Computed values

1. 1T-PtS₂, electrons: HSE06 + spin-orbit coupling (S²σ/τ)_max at T = 300 K 51 ×10¹⁰ W/(m K² s), (S²σ/τ)_max at T = 600 K 130 ×10¹⁰ W/(m K² s), (S²σ/τ)_max at T = 900 K 190 ×10¹⁰ W/(m K² s)
2. Ag2GeTe2S (Cmc21), holes: r2SCAN + spin-orbit coupling (remark: The undoped crystal's own electrons and holes change the coefficient by 10 μV/K or more up to 10¹⁸ per cm³ at 300 K, up to 10¹⁹ at 600 K and up to 10²⁰ at 900 K, and the second set's often at heavier doping and lower temperature too. Those values, of which some even have their sign reversed, hang on the gap, and on giving electrons and holes the same relaxation time. r2SCAN usually makes a gap too narrow. HSE06 gives these bands a gap of 0.62 eV) (S²σ/τ)_max at T = 300 K 6.7 ×10¹⁰ W/(m K² s), (S²σ/τ)_max at T = 600 K 20 ×10¹⁰ W/(m K² s), (S²σ/τ)_max at T = 900 K 31 ×10¹⁰ W/(m K² s)
3. AgInSeS (I212121), holes: r2SCAN + spin-orbit coupling (remark: The undoped crystal's own electrons and holes change the coefficient by 10 μV/K or more up to 10¹⁸ per cm³ at 600 K and up to 10¹⁹ at 900 K, and the second set's often at heavier doping and lower temperature too. Those values, of which some even have their sign reversed, hang on the gap, and on giving electrons and holes the same relaxation time. r2SCAN usually makes a gap too narrow. HSE06 gives these bands a gap of 1.23 eV) maximum PF/τ at 300 K with a Seebeck coefficient of at least 100 μV/K in magnitude 8.1 ×10¹⁰ W/(m K² s)
4. Mg3 N2 (Ia-3, #206), electrons: r2SCAN + spin-orbit coupling (S²σ/τ)_max at T = 300 K 1.9 ×10¹⁰ W/(m K² s), (S²σ/τ)_max at T = 600 K 5.1 ×10¹⁰ W/(m K² s), (S²σ/τ)_max at T = 900 K 9.2 ×10¹⁰ W/(m K² s)